LC-ωPBE-D3(BJ)/SMD//B3LYP-D4 gives F⁻ attack on the Si-Si bond of SiH3-SiH3 in aqueous solution (silicon cluster model) (6 additional explicit water molecules, 1 M etchant, associative mechanism) (remark: this method missed its lab check) a Gibbs energy of the reactant complex relative to the separated reactants (25 °C) of 18.4 kJ/mol, a Gibbs energy of the first transition state relative to the separated reactants (Si-F forms, 25 °C) of 59.2 kJ/mol, a Gibbs energy of the first intermediate relative to the separated reactants (adduct, 25 °C) of 54.0 kJ/mol, a Gibbs energy of the second intermediate relative to the separated reactants (with the bond broken and a new group on the center, 25 °C) of 102.2 kJ/mol, a Gibbs energy of the third intermediate relative to the separated reactants (with the bond broken and a new group on the center, 25 °C) of 98.8 kJ/mol and a Gibbs energy of the product complex relative to the separated reactants (25 °C) of -35.3 kJ/mol.
r²SCAN+rVV10 predicts that a tetragonal P4mm KNbO3(001) slab between two Rh-terminated RhAl(001) contacts held at the same potential (16 cation planes thick, ending in NbO2 below and KO above, CsCl-type RhAl strained to fit the film, abrupt single-domain model, polarized toward the top interface, reached by spontaneous reversal from the opposite polarity, planes counted from the interface that the polarization points away from) (remark: not checked against measurements; the electrode is strained by up to 5.6%) has a density of states at the Fermi level in cation plane 1 of 0.25 per eV per cation, a density of states at the Fermi level in cation plane 2 of 0.0055 per eV per cation, a density of states at the Fermi level in cation plane 3 of 0.020 per eV per cation, a density of states at the Fermi level in cation plane 4 of 0.00037 per eV per cation, a density of states at the Fermi level in cation plane 5 of 0.0025 per eV per cation and a density of states at the Fermi level in cation plane 6 of 4.6e-05 per eV per cation.